Simulation summary

compound & case & method & remark & result \\
\hline
H2O, assisted by NH3, cleaving the Si-Si bond of SiHF-Si in water on an edge of a ten-atom silicon cluster capped with H modelling a (100) surface & associative pathway, 3 additional explicit waters, etchant concentration 1 mol/L & ωB97M-V/SMD//B3LYP-D4 & this method missed its lab check; no saddle was found, so a constrained structure stands in for it & relative Gibbs energy of TS2 (Si-Si cleavage, 25 °C, separated reactants = 0) 25.1 kJ mol⁻¹ \\
aqueous-phase Si–N bond scission in the SiCN cluster model Si(CH3)(NH2)2-NHSiH3 by HF in the presence of HCl & associative reaction path, 1 M etchant as a preformed complex, 3 added explicit waters & PBE0-D3(BJ)/SMD//B3LYP-D4 & this method missed its lab check; in ωB97M-V/SMD it lies below a neighboring minimum, so is no barrier from that side & G(TS2, 2 H transfers) − G(separated reactants) at 25 °C -56.0 kJ mol⁻¹; Gibbs free energy of TS3 (H transfer) relative to the separated reactants at 25 °C -55.0 kJ mol⁻¹ \\
the aqueous cleavage of the Si-O bond of SiH2(GeH3)-OH (a cluster model of SiGe) by HF with H3O⁺ & 3 further explicit waters, etchant at 1 mol/L, its parts already together, associative path & ωB97M-V/C-PCM//B3LYP-D4 & this method missed its lab check; no saddle was found, so a constrained structure stands in for it & ΔG_TS2 relative to the free reactants (Si-O breaking, T = 25 °C) 21.9 kJ mol⁻¹ \\
aqueous cleavage of the As-O bond of As(OH)2-OAs(OH)2 (a cluster model of the native oxide of a III-V compound of As) by OH⁻ & associative pathway, 3 additional explicit waters, etchant concentration 1 mol/L & r2SCAN-D4/SMD//B3LYP-D4 & this method missed its lab check; no saddle was found, so a constrained structure stands in for it; in ωB97M-V/SMD it lies below a neighboring minimum, so is no barrier from that side & ΔG_TS2 relative to the free reactants (As-O breaking, T = 25 °C) 21.3 kJ mol⁻¹ \\
H2O2-induced Si–C bond oxidation in aqueous medium for a cluster mimicking low-k SiOC:H (Si(OSiH3)2(OH)-CH3) & stepwise oxidation mechanism, 3 additional explicit waters, etchant concentration 1 mol/L & ωB97M-V/SMD//B3LYP-D4 & this method missed its lab check; probably too high, as this functional overestimates saddles with a long O-O bond & second-transition-state Gibbs free energy relative to the reactant asymptote, C-O forms, Si-C breaks, O-O breaks and H transfer, 25 °C 174.2 kJ mol⁻¹ \\
HCl-mediated Ge–O bond scission in the SiGe model cluster Ge(SiH3)3-OH in water & associative reaction path, 1 M etchant as a preformed complex, 3 added explicit waters & ωB97M-V/SMD//B3LYP-D4 & this method missed its lab check; no saddle was found, so a constrained structure stands in for it & ΔG_TS2 relative to the free reactants (Ge-O breaking, T = 25 °C) -12.2 kJ mol⁻¹ \\
aqueous cleavage of the Si-N bond of Si(OSiH3)3-NHSiH3 (a cluster model of silicon oxynitride) by HO2⁻ (keeping its O-O bond) & associative pathway, 3 additional explicit waters, etchant concentration 1 mol/L & ωB97M-V/C-PCM//B3LYP-D4 & this method missed its lab check; in ωB97M-V/SMD it lies below a neighboring minimum, so is no barrier from that side & Gibbs free energy of the second transition state (H transfer) relative to the separated reactants at 25 °C 26.6 kJ mol⁻¹; relative Gibbs energy of TS3 (Si-N scission, 25 °C, separated reactants = 0) 29.9 kJ mol⁻¹ \\
the aqueous cleavage of the Si-Ge bond of SiH-Ge at a corner of a ten-atom cage cut from silicon and capped with H, as on a (111) face, with Si elsewhere (a cluster model of SiGe) by HF & 3 further explicit waters, etchant at 1 mol/L, associative path & PBE0-D3(BJ)/SMD//B3LYP-D4 & this method missed its lab check; no saddle was found, so a constrained structure stands in for it & ΔG_TS2 relative to the free reactants (Si-Ge breaking, T = 25 °C) 119.8 kJ mol⁻¹ \\
Ta-O bond breaking by H2O2(aq), without O-O scission, in Ta2O5 modeled as a TaO(OH)2-OTaO(OH)2 cluster & extra explicit waters: 3, etchant: 1 M, path: new group binds to the metal first & PBE0-D3(BJ)/SMD//B3LYP-D4 & this method missed its lab check; in ωB97M-V/SMD it lies below a neighboring minimum, so is no barrier from that side; includes the metal's uptake of water; the metal may hold too few waters; forms with a further bridge, which can be much lower, were left out & Gibbs free energy of the second transition state (H transfer) relative to the separated reactants at 25 °C -68.8 kJ mol⁻¹ \\
Br2-induced oxidation in water of the Ga–Sb linkage in a Ga(OH)2(H2O)–SbH2 cluster representing GaSb & stepwise oxidation mechanism, 3 additional explicit waters, etchant concentration 1 mol/L & ωB97M-V/SMD//B3LYP-D4 & this method missed its lab check; no saddle was found, so a constrained structure stands in for it; includes the metal's uptake of water; the metal may hold too few waters & Gibbs free energy of TS2 (Sb–Br bond formation) relative to the separated reactants at 25 °C -165.6 kJ mol⁻¹ \\
the aqueous cleavage of the Si-Si bond of SiF3-SiH2SiH3 (a cluster model of silicon) by OH⁻ & 3 further explicit waters, etchant at 1 mol/L, associative path & r2SCAN-D4/SMD//B3LYP-D4 & this method missed its lab check; in ωB97M-V/SMD it lies below a neighboring minimum, so is no barrier from that side & G(TS2, 2 H transfers) − G(separated reactants) at 25 °C 1.3 kJ mol⁻¹ \\
aqueous-phase hydrolysis of the Si-O linkage by water in the Si(OSiH3)2(OH)-OH cluster representing SiO2 & in neat water with 3 additional explicit waters, associative route & LC-ωPBE-D3(BJ)/SMD//B3LYP-D4 & this method missed its lab check; in ωB97M-V/SMD it lies below a neighboring minimum, so is no barrier from that side & G(TS2, 2 H transfers) − G(separated reactants) at 25 °C 84.2 kJ mol⁻¹; Gibbs free energy of TS3 (H transfer) relative to the separated reactants at 25 °C 75.2 kJ mol⁻¹; ΔG(isolated reactants → Si–O cleavage TS4) at 25 °C 52.8 kJ mol⁻¹ \\
hydrolytic scission of the Si–O linkage of Si(OH)3-OSi(NH2)3, a molecular model of silicon oxynitride, facilitated by H3PO4 in aqueous medium & associative pathway, 3 additional explicit waters, etchant concentration 1 mol/L & ωB97M-V/C-PCM//B3LYP-D4 & this method missed its lab check; in ωB97M-V/SMD it lies below a neighboring minimum, so is no barrier from that side & G(TS2, 2 H transfers) − G(separated reactants) at 25 °C 73.3 kJ mol⁻¹; relative Gibbs energy of TS3 (Si-O scission, 25 °C, separated reactants = 0) 63.7 kJ mol⁻¹ \\
NH2O⁻-mediated Si–N bond breaking in the SiF3-NHSiH3 cluster model of silicon nitride in water & associative pathway, 3 additional explicit waters, etchant concentration 1 mol/L & PBE0-D3(BJ)/SMD//B3LYP-D4 & this method missed its lab check & Gibbs free energy of TS2 (Si–O bond formation) relative to the separated reactants at 25 °C -11.1 kJ mol⁻¹ \\
the aqueous cleavage of the Ge-O bond of Ge(OH)3-OGe(OH)3 (a cluster model of GeO2) by water & 6 further explicit waters, in pure water, associative path & ωB97M-V/SMD//B3LYP-D4 & this method missed its lab check; in ωB97M-V/SMD it lies below a neighboring minimum, so is no barrier from that side & Gibbs free energy of the second transition state (H transfer) relative to the separated reactants at 25 °C 28.6 kJ mol⁻¹; Gibbs free energy of TS3 (H transfer) relative to the separated reactants at 25 °C 31.3 kJ mol⁻¹ \\
the aqueous cleavage of the Si-N bond of Si(NH2)3-N(SiH3)2 (a cluster model of silicon nitride) by OH⁻ with N(CH3)4⁺ & 3 further explicit waters, etchant at 1 mol/L, its parts already together, associative path & ωB97M-V/SMD//B3LYP-D4 & this method missed its lab check; no saddle was found, so a constrained structure stands in for it & ΔG_TS2 relative to the free reactants (Si-N breaking, T = 25 °C) 51.3 kJ mol⁻¹ \\
the aqueous cleavage of the Sn-N bond of Sn(OH)3-NHSn(OH)3 (a cluster model of the oxidised surface of a nitride of Sn) by HF2⁻ & 3 further explicit waters, etchant at 1 mol/L, a path on which the metal first binds the new group & ωB97M-V/SMD//B3LYP-D4 & this method missed its lab check; includes the metal's uptake of water; the metal may hold too few waters; forms with a further bridge, which can be much lower, were left out & relative Gibbs energy of TS2 (Sn-F formation and H transfer, 25 °C, separated reactants = 0) -101.2 kJ mol⁻¹; Gibbs energy of the 2nd intermediate with respect to the infinitely separated reactants at 25 °C (bond retained, new group other than water coordinated to the metal) -158.2 kJ mol⁻¹ \\